the gas-phase dissociation WPhF5⁻ → WF5⁻ + Ph was studied in ωB97M-V//ωB97X-D3(BJ) (remark: not checked against measurements), where its 0 K dissociation energy equals 3.28 eV. gas-phase fragmentation of the RuH₂(CO)₃⁻ anion to H⁻ and neutral RuH(CO)₃ was studied in ωB97M-V//ωB97X-D3(BJ) (remark: not checked against measurements), where its 0 K dissociation energy equals 3.65 eV. the gas-phase dissociation Co(SiCl3)(CO)4⁺ → Co(CO)4 + SiCl3⁺ was studied in ωB97M-V//ωB97X-D3(BJ) (remark: not checked against measurements; the double hybrid and the other functionals disagree), where its 0 K dissociation energy equals 2.38 eV. the gas-phase dissociation MoCl4(OtBu)⁺ (rearranged) → MoCl3(OtBu) + Cl⁺ was studied in ωB97M-V//ωB97X-D3(BJ) (remark: not checked against measurements), where its 0 K dissociation energy equals 7.05 eV. the gas-phase dissociation CuCl(NH3)⁻ → Cu(NH3)⁻ + Cl was studied in ωB97M-V//ωB97X-D3(BJ) (remark: not checked against measurements), where its 0 K dissociation energy equals 4.97 eV. Within ωB97M-V//ωB97X-D3(BJ), the gas-phase dissociation GeEt2Cl2⁺ → GeEtCl2 + C2H5⁺ (remark: not checked against measurements) is found to have a 0 K dissociation energy of 1.76 eV. Within ωB97M-V//ωB97X-D3(BJ), gas-phase fragmentation of the LaCl₂I⁻ anion to Cl⁻ and neutral LaClI (remark: not checked against measurements) is found to have a 0 K dissociation energy of 3.37 eV. the gas-phase dissociation W(vinyl)Cl5⁻ → WCl5 + C2H3⁻ was studied in ωB97M-V//ωB97X-D3(BJ) (remark: not checked against measurements; far from the other functionals), where its 0 K dissociation energy equals 4.62 eV.